Computed values

crystal & symmetry & case & theory & remark & result \\
\hline
PtInF₆ & C2/m & Sn substitutional on In (Sn(In)), 1 out of 4 & HSE06+D3(BJ) & doubtful: it relaxed to a cell whose proportions differ from the given one's by over 8% & substitution energy -0.1 eV \\
LiH3Si2O6 & Fdd2 & - & r2SCAN meta-GGA & - & mean high-frequency relative permittivity 2.373; mean long-wavelength refractive index 1.540 \\